| formula | symmetry | theory | surface energy [J m-2] |
|---|---|---|---|
| HgSc2Se4(210) slab | Fd-3m | r2SCAN meta-GGA | 0.61 |